Simulation summary

lone aluminum atom on a free-standing one-layer 1H-WSe2 membrane with a top-side Se vacancy dimer, where it lands from above; r²SCAN+rVV10 (remark: this method missed its lab check); vertical displacement from the sheet midplane, upward positive: 1.51 Å
single V atom on freestanding h-BN monolayer with a 21.8° tilt grain boundary of pentagon-heptagon (5-7) pairs containing B-B bonds, where it lands from below; r²SCAN+rVV10 (remark: this method missed its lab check); vertical displacement from the sheet midplane, upward positive: -1.92 Å